Simulation summary

Crystal, Symmetry, System, Theory, Remark, Result
indium vacancy with 3 incorporated hydrogen atoms near the interface of amorphous Al₂O₃ on amorphous In₃GaZn₂O₈, -, "2.3 Å deep in a-In₃GaZn₂O₈, measured from interface 1", DFT-r2SCAN, one site in one model; includes a wider rearrangement of the stack; not checked against measurements, binding energy (positive if bound) relative to 3 free H atoms (charge +2 before and after) 13.52 eV; binding energy (positive if bound) relative to 3 free H atoms (Fermi level at the VBM of amorphous In3GaZn2O8) 13.52 eV; binding energy (positive if bound) relative to 3 free H atoms (Fermi level at the CBM of amorphous In3GaZn2O8) 12.61 eV
amorphous SiOCN with 11 at.% H (Si₄₀O₄₀N₁₈C₁₀H₁₄ model), -, "reaction Si-N + H2 → Si-H + H-N of one molecule with one Si-N bond, at one 1.74 Å bond picked for a low transition state, with the attacked Si bonded to 1 O, 1 N and 2 C, and the leaving N to 1 H and 2 Si at angles of 113° and 121° to the bond", transition-state theory on r2SCAN+rVV10, not checked against measurements; the glass is a bond-switching model; may be several orders of magnitude too high; the highest of 2 saddles; no tunnelling or back reaction, "log10 of the rate constant in s⁻¹ (once the molecule is beside the bond, 25 °C) -22.6; log10 of the rate per bond in s⁻¹ (in equilibrium with the gas at 1 bar, 25 °C) -24.5"
(101) surface of α-cristobalite SiO₂ with 4.9 Q³ silanols/nm², -, "loss peak (mostly the O-H stretch of hydrogen-bonded OH bonded to Si; the higher in wavenumber of 2 such) in the infrared difference spectrum (after less before, reacting groups only, field normal to the surface, 20 cm-1 line width) of the step Hf-O-H* + ZrCl4 → Hf-O-ZrCl3* + HCl (earlier: HfCl4 binds at O-H and loses Cl as HCl, then H2O replaces the grafted group's Cl with OH, releasing HCl (three times)), cell area 1.6 nm²", r2SCAN+rVV10, such values missed their lab check in r2SCAN+rVV10; the product may have lower forms, harmonic wavenumber 3359 cm-1
"Ru(0001) slab, initially bare, with Br surface coverage of 5.3 atoms per square nanometre", -, "reaction Br(g) → Br(surface), 0.76 nm² surface cell", rev-vdW-DF2//r2SCAN+rVV10, r2SCAN+rVV10 missed its lab check, mean reaction energy (from zero up to this coverage) -3.76 eV
monoclinic (P21/c) ZrO2 with Dy on 12.5% of the cation sites and compensating vacancies on 3.12% of the O sites, -, "stress-free, one quasi-random Zr28Dy4O62 cell", HSE06 on r2SCAN+rVV10 geometries, not checked against measurements; a more distorted form of the stress-free polar phase is lower; 4f levels left out, highest filled level relative to the polar Pca21 phase's (aligned at the anions) -0.05 eV; lowest empty level relative to the polar Pca21 phase's (aligned at the anions) 0.05 eV
Nb, Im3̄m, "exchange of a solute Mn atom with a neighboring Nb vacancy, hop length 2.86 Å, hop vector (0.5, 0.5, 0.5) in units of the lattice vectors a, b, c", RPBE, not checked against measurements, energy barrier 0.81 eV
alpha-Al2O3, R-3c, "C on Al's site next to Si on Al's site, charge 0, C3 symmetry, atom: the defect's C, with 3 O and 1 Al as neighbours", DFT-r2SCAN, -, "single-atom (Einstein) wavenumber (stiffest axis, with all other atoms held) 878 cm-1; single-atom (Einstein) wavenumber (middle axis, with all other atoms held) 717 cm-1; single-atom (Einstein) wavenumber (softest axis, with all other atoms held) 714 cm-1"
O-site N dopant in amorphous InGaZnO (In/Ga/Zn = 2/1/3), -, average over sites, DFT-r2SCAN, "a learned potential made the glass; not checked against measurements, and a related check on crystals missed", transition level above valence band (+1/-1) 0.68 eV
amorphous In-Ga-Zn oxide (In:Ga:Zn = 2:1:1), -, "Zn atom (bonded to 4 O; 3.65 Å from the defect) at an O vacancy holding one H (charge -1; as H on metal; the missing O was bonded to 3 In and 1 Zn; nearest metals Zn at 1.9 Å, In at 2.2 Å, In at 2.2 Å, In at 2.8 Å and Zn at 3.5 Å)", HSE06 on r2SCAN geometries, "such values missed their lab check; a learned potential made the glass; it may ionize in a larger cell; metals trap two of the electrons, and in HSE06 such forms are almost never as stable as charge +1", quadrupole coupling C_Q of ⁶⁷Zn 24.7 MHz
amorphous indium zinc oxide with an atomic In:Zn ratio of 5:1, -, "In atom (bonded to 5 O; 3.77 Å from the defect) at an O vacancy (charge +2; the missing O was bonded to 4 In and 1 Zn; nearest metals Zn at 2.2 Å, In at 2.5 Å, In at 2.6 Å, In at 2.7 Å and In at 2.8 Å)", DFT-r2SCAN, "not checked against measurements; a learned potential made the glass; without the cell's charged background, about 0.2 eV higher per unit of positive charge; with the core hole its sign may differ", initial-state In 1s binding-energy shift (relative to its element's mean in the defect-free film) 0.06 eV; initial-state In 1s binding-energy shift (relative to the same atom without the defect) 0.27 eV
Cu(100) whose terrace holds 1.0 I atoms per nm², -, "etch step *CuI + *I → CuI2(g) (the Cu is an adatom, and takes I from the terrace), 1.01 nm² surface cell", r2SCAN+rVV10, not checked against measurements, "reaction energy (to the adsorbed products, before desorption) 0.07 eV"
L12 AlZr₃, -, -, r2SCAN+rVV10//rev-vdW-DF2, -, harmonic enthalpy of formation at 298 K -0.324 eV/atom
reaction Ni(EtCp)2* → Ni(cyclo[C(CHCH3)CHCHCHCH])(EtCp)* + H* on Al/Ni-terminated NiAl(110) precovered with 12.2 Al per nm², -, surface cell area 1.64 nm², harmonic transition-state theory on optB88-vdW//rev-vdW-DF2, "the same calculation in rev-vdW-DF2 missed its lab check on clean surfaces' barriers; may be too fast, as any rise to the separated fragments isn't counted", log10 of the forward rate constant in s⁻¹ (200 °C) 2.0; log10 of the forward rate constant in s⁻¹ (300 °C) 4.0; log10 of the forward rate constant in s⁻¹ (400 °C) 5.3; log10 of the reaction probability per collision from the gas (300 °C) -1.4
dissociation of adsorbed MoF into adsorbed Mo and F on Si-terminated tetragonal MoSi₂(112), -, -, harmonic transition-state theory on RPBE//rev-vdW-DF2, -, "log10 of the forward rate constant in s⁻¹ (200 °C) 4.7; log10 of the forward rate constant in s⁻¹ (300 °C) 6.0; log10 of the forward rate constant in s⁻¹ (400 °C) 6.9; log10 of the backward rate constant in s⁻¹ (300 °C, per site at unit coverages) 7.3"
saddle point on the gas-phase reaction path from SiCl(CH₃)₃ + Si(OH)(OSiH₃)₃ to Si(CH₃)₃(OSi(OSiH₃)₃) + HCl, -, singlet path; second reactant: a molecular model of a lone silanol; surface modeled: silica, ωB97X-D3(BJ), -, H-Cl distance (forming bond) 2.00 Å; H-Cl Mayer bond order (forming bond) 0.16
amorphous HfO2 with 6.7 OH per nm², -, "reaction O-H* + HfCp(NMe2)3 → O-Hf(C5H5)(NMe2)2* + HNMe2 (HfCp(NMe2)3 = (cyclopentadienyl)tris(dimethylamido)hafnium) at a full inhibitor layer of acetylacetone (enol) (bound by Hacac + OH* → C5H7O2* + H2O; 3.3 per nm²), less one molecule per cell,, 1.19 nm² cell, gas at 10 Pa", transition-state theory on ωB97M-V//r2SCAN+rVV10, "not checked against measurements; a surface atom is drawn up, over an unknown barrier; an unconfirmed saddle; one patch of a glass that a learned potential made; with estimated vibrations", "log10 of the net rate per site in s⁻¹, ignoring competing reactions (150 °C) -14.6; log10 of the net rate per site in s⁻¹, ignoring competing reactions (250 °C) -12.7; log10 of the net rate per site in s⁻¹, ignoring competing reactions (350 °C) -11.4"
Si, Fd3̄m, "platinum replacing silicon at the Frank partial dislocation bordering an inserted extra plane, Burgers vector 1/3⟨111⟩, line along ⟨110⟩, fault plane (111), core structure: 5/7 ring, with every atom fourfold, one defect per 15.4 Å of line", DFT-r2SCAN, this method missed its lab check, "binding energy to the dislocation (positive if they attract, charge 0) 1.42 eV; binding energy to the dislocation (positive if they attract, charge -1) 1.66 eV"
dissociative ionization of gaseous Pd(CO) to Pd + CO⁺ + 2 e⁻ by electron impact, -, -, B2GP-PLYP-D3(BJ)//ωB97X-D3(BJ), not checked against measurements, thermochemical threshold energy at 0 K 16.00 eV
*CCN → *C2 + *N on NiSi₂(111) (Si-terminated), -, -, RPBE//rev-vdW-DF2, not checked against measurements, reaction energy (each species adsorbed separately) 1.42 eV
Al3Ta, I4/mmm, "Al on Ta's site, D022 structure", RPBE + dilute-defect thermodynamics, not checked against measurements, effective (Arrhenius) formation energy at 300 °C (stoichiometric crystal) 2.17 eV; effective (Arrhenius) formation energy at 300 °C (0.2 at.% excess Al) 0.63 eV; effective (Arrhenius) formation energy at 300 °C (0.2 at.% excess Ta) 3.33 eV
"O-transfer step from adsorbed HCHO to the Mo(110) surface, HCHO* → CH₂* + O*", -, -, harmonic transition-state theory on rev-vdW-DF2, this method missed its lab check on barriers, "log10 of the forward rate constant in s⁻¹ (200 °C) 9.3; log10 of the forward rate constant in s⁻¹ (300 °C) 10.0; log10 of the forward rate constant in s⁻¹ (400 °C) 10.5; log10 of the backward rate constant in s⁻¹ (300 °C, per site at unit coverages) -4.9; log10 of the reaction probability per collision from the gas (300 °C) 0.0"
atomic chlorine adsorbed on Al₃Sc(111) exposing both Al and Sc atoms, -, -, rev-vdW-DF2, -, shortest bond from adsorbate Cl to surface Al 2.45 Å; shortest bond from adsorbate Cl to surface Sc 2.52 Å
gaseous TiCl2(NH3), -, name: amminedichlorotitanium, ωB97M-V//ωB97X-D3(BJ), -, ground-state spin multiplicity 3
electron-impact dissociative attachment of SbOCl₂ gas forming SbOCl and Cl⁻, -, -, B2GP-PLYP-D3(BJ)//ωB97X-D3(BJ), not checked against measurements, thermochemical threshold energy at 0 K -2.02 eV
(20-23)[1-210] symmetric tilt grain boundary in AlB2-type TiB2, -, -, DFT-r2SCAN, not checked against measurements, grain boundary energy 3.444 J/m²; excess volume per area 0.29 Å
Ge–O scission in Ge(OH)₃-OH by H₃PO₄(aq), -, "3 additional explicit water molecules, 1 M etchant, associative mechanism", PBE0-D3(BJ)/SMD//B3LYP-D4, this method missed its lab check; the change with temperature is unreliable, "log10 of the Eyring rate per bond in s⁻¹ (80 °C, 1 mol/L of etchant) 6.2; log10 of the Eyring rate per bond in s⁻¹ (160 °C, 1 mol/L of etchant) 5.5"
*Al(CH₃)₂Cl₂ → *Al(CH₃)₂Cl + *Cl on the Al/Ir-terminated IrAl(110) facet, -, -, harmonic transition-state theory on r2SCAN+rVV10//rev-vdW-DF2, the same calculation in rev-vdW-DF2 missed its lab check on barriers, "log10 of the forward rate constant in s⁻¹ (200 °C) 10.0; log10 of the forward rate constant in s⁻¹ (300 °C) 10.5; log10 of the forward rate constant in s⁻¹ (400 °C) 10.8; log10 of the backward rate constant in s⁻¹ (300 °C, per site at unit coverages) 5.1"
gas-phase dissociation ZrCp(NMe2)2⁺ → Zr(NMe2)2⁺ + Cp, -, -, ωB97M-V//ωB97X-D3(BJ), not checked against measurements, dissociation energy at 0 K 4.72 eV
CCO* → CO* + C* on Ni(111), -, -, RPBE//rev-vdW-DF2, not checked against measurements, reaction energy (each species adsorbed separately) 0.00 eV
wurtzite GaN, P63mc, "interstitial O, charge +1, 1 unpaired electron, no free-carrier scattering, 1e20 defects/cm³, averaged over directions", r2SCAN + T-matrix and Boltzmann transport, this method missed its lab check on dopants that give free carriers; the defect's scattering is probably a little low; leaves out scattering by the defect's spin or reorientation, lattice thermal conductivity at 300 K (free paths limited by boundaries to 20 nm) 16.7 W/(m K); lattice thermal conductivity at 300 K (free paths limited by boundaries to 100 nm) 38.0 W/(m K); lattice thermal conductivity at 300 K (free paths limited by boundaries to 1000 nm) 75.5 W/(m K)
β-N₄Si₃, P6₃/m, "Mg_{Si} defect, charge state -2, Cs symmetry", PBEsol at r2SCAN's lattice, -, mean distance from Mg to 4 N neighbours (for the defect's Mg) 1.938 Å
entrance-channel complex of the gas-phase SiH₂Cl₂ + N₂H₄ → SiHCl₂NHNH₂ + H₂ protolysis, -, singlet state, ωB97M-V//ωB97X-D3(BJ), not checked against measurements, enthalpy at 298 K relative to the separated reactants -26.1 kJ/mol